Q: What does PET-OMAD-S (machine-learned potential) give for Sn₃Ge₂Si [Cm, No. 8]?
A: The formation energy is 0.06 eV/atom.